{"compound": "clean Ta(110)", "system": "As atom (bonded to 4 Ta of the surface) of reacted AsH3 (split into As (on Ta) and 3 × H (on Ta)), adsorbate coverage of 0.81 per nm²", "method": "r2SCAN+rVV10", "remark": "other products may be lower", "minimum adsorbate–substrate bond length d(As–Ta) [Å]": 2.53, "maximum As–Ta bond distance to the substrate [Å]": 2.92, "z coordinate relative to the highest non-hydrogen atom of the slab without adsorbate [Å]": 1.8}